First-principles data

RPBE ΔSCF on r²SCAN+rVV10 geometries predicts that a surface Ti atom (bonded to 5 N, and to Si of the adsorbate; 0.1 Å below the adsorbate-free surface's top heavy atom) beside intact adsorbed SiCl2 on bare TiN(100) surface (surface coverage 0.86 nm⁻²) (remark: its lab check passed, but had no case like this) has a core-level Ti 2p3/2 binding-energy shift (relative to the substrate's own line) of -0.14 eV.
r²SCAN ΔSCF on r²SCAN+rVV10 geometries gives a surface Ti atom (bonded to 5 O, and to Cl of the adsorbate; 0.8 Å below the adsorbate-free surface's top heavy atom; one of 3 alike) beside intact adsorbed ZrCl4 on bare anatase TiO2(101) (coverage 0.86 per nm²) (remark: its lab check passed, but had no case like this; less sure, as electrons probably drifted into a level that the hole pulls down; less sure for a transition metal in a compound) a core-level Ti 2p3/2 binding-energy shift (relative to the substrate's own line) of -0.01 eV and a final-state (screening) part of the Ti 2p3/2 shift (relative to the substrate's own line) of -0.01 eV.
RPBE ΔSCF on r²SCAN+rVV10 geometries predicts that a surface Ti atom (bonded to 8 Si, and to P of the adsorbate; level with the adsorbate-free surface's top heavy atom) beside reacted PCl3 (split into P (on Si and Ti) and 3 × Cl (on Ti)) on clean C54 TiSi2(001) surface (surface coverage 0.64 nm⁻²) (remark: its lab check passed, but had no case like this; the thin slab distorts; the surface is metastable, as it has a lower form; other products may be lower) has a core-level Ti 2p3/2 binding-energy shift (relative to the substrate's own line) of 0.44 eV.